Simulation summary

Compound & Symmetry & experimental value & Functional & Result \\
\hline
Hf2TaN3 & P-3m1 & - & r2SCAN & density 14.28 g/cc; energy above the convex hull of competing phases 147 meV/atom; energy of cohesion 7.43 eV atom⁻¹; density of states at the Fermi level 0.31 per eV per atom \\
cubic ordered Hf0.5Ti0.5W2 & F-43m, #216 & - & r2SCAN & density 15.04 g/cc; energy above the convex hull of competing phases 61 meV/atom; energy of cohesion 7.21 eV atom⁻¹; density of states at the Fermi level 0.36 per eV per atom \\
orthorhombic NiPSe & Pbca, #61 & - & r2SCAN & density 5.97 g/cc; energy above the convex hull of competing phases 71 meV/atom; energy of cohesion 3.83 eV atom⁻¹; density of states at the Fermi level 0.56 per eV per atom \\
monoclinic Mn2FeN3 & C2/c, #15 & - & r2SCAN & density 5.44 g/cc; energy above the convex hull of competing phases 34 meV/atom; energy of cohesion 4.66 eV atom⁻¹ \\
LiVO3 & P21/c & LiVO3 (C2/c): density = 3.005 g/cm³ (single crystal, Archimedes) & r2SCAN+U & density 2.99 g/cc \\
rhombohedral LuZn8Co15S32 & R3m, #160 & - & r2SCAN & density 4.81 g/cc; energy above the convex hull of competing phases 69 meV/atom; energy of cohesion 3.90 eV atom⁻¹ \\
orthorhombic AcRuO3 & Pnma, #62 & - & r2SCAN & density 9.54 g/cc; energy above the convex hull of competing phases 54 meV/atom; energy of cohesion 6.02 eV atom⁻¹; density of states at the Fermi level 0.45 per eV per atom \\
Lu17HfZr7Al15C32 & Cm & - & r2SCAN & density 8.00 g/cc; energy above the convex hull of competing phases 31 meV/atom; energy of cohesion 6.42 eV atom⁻¹; density of states at the Fermi level 0.13 per eV per atom \\
rhombohedral rubidium hexafluoroantimonate (RbSbF6) & R-3, #148 & - & r2SCAN & density 4.14 g/cc; energy above the convex hull of competing phases -272 meV/atom; energy of cohesion 3.86 eV atom⁻¹ \\
hexagonal Sc3Ti2Ge3 & P63/mcm, #193 & - & r2SCAN & density 5.06 g/cc; energy above the convex hull of competing phases 2 meV/atom; energy of cohesion 4.99 eV atom⁻¹; density of states at the Fermi level 0.48 per eV per atom \\
tetragonal YScMg14 & P4/mmm, #123 & - & r2SCAN & density 2.12 g/cc; energy above the convex hull of competing phases 16 meV/atom; energy of cohesion 2.02 eV atom⁻¹; density of states at the Fermi level 0.53 per eV per atom \\
rhombohedral Ti8C2N3 & R-3m, #166 & - & r2SCAN & density 4.84 g/cc; energy above the convex hull of competing phases 45 meV/atom; energy of cohesion 6.47 eV atom⁻¹; density of states at the Fermi level 0.49 per eV per atom \\
monoclinic LiZn2Al2AsS4 & C2, #5 & - & r2SCAN & density 3.23 g/cc; energy above the convex hull of competing phases 11 meV/atom; energy of cohesion 3.74 eV atom⁻¹ \\
hexagonal NdB3N4 & P-62c, #190 & - & r2SCAN & density 5.38 g/cc; energy above the convex hull of competing phases 117 meV/atom \\
monoclinic Nb6Si2O11 & C2/m, #12 & - & r2SCAN & density 5.77 g/cc; energy above the convex hull of competing phases 145 meV/atom; energy of cohesion 6.60 eV atom⁻¹ \\
monoclinic CsCa8Ga9Ta2Si6TeO42 & C2, #5 & - & r2SCANh & density 4.62 g/cc; energy above the convex hull of competing phases 22 meV/atom \\
monoclinic Ta2MoC3 & C2/m, #12 & - & r2SCAN & density 12.57 g/cc; energy above the convex hull of competing phases 100 meV/atom; energy of cohesion 7.81 eV atom⁻¹; density of states at the Fermi level 0.42 per eV per atom \\
Na4Cu6Mg2As4SeS12 & I-42m & - & r2SCAN & density 3.26 g/cc; energy above the convex hull of competing phases 92 meV/atom; energy of cohesion 3.41 eV atom⁻¹ \\
tetragonal Mg3Sb2O8 & I-42d, #122 & - & r2SCAN & density 4.62 g/cc; energy of cohesion 4.69 eV atom⁻¹ \\
CsPmTe2 & R-3m & - & r2SCAN+rVV10 & density 5.43 g/cc; energy above the convex hull of competing phases -97 meV/atom \\
orthorhombic Cs2LiPO4 & Pnma, #62 & - & r2SCAN & density 4.23 g/cc; energy above the convex hull of competing phases -16 meV/atom; energy of cohesion 4.66 eV atom⁻¹ \\
rhombohedral Th2GeAs & R-3m, #166 & - & r2SCAN & density 9.13 g/cc; energy above the convex hull of competing phases 0 meV/atom; energy of cohesion 5.94 eV atom⁻¹; density of states at the Fermi level 0.44 per eV per atom \\
rhombohedral Zr6Al6C9Sb2 & R-3m, #166 & - & r2SCAN+rVV10 & density 5.40 g/cc; energy above the convex hull of competing phases 31 meV/atom; energy of cohesion 6.44 eV atom⁻¹; density of states at the Fermi level 0.11 per eV per atom \\
rhombohedral HfTi4C4N & R-3m, #166 & - & r2SCAN & density 6.84 g/cc; energy above the convex hull of competing phases 46 meV/atom; energy of cohesion 7.21 eV atom⁻¹; density of states at the Fermi level 0.20 per eV per atom \\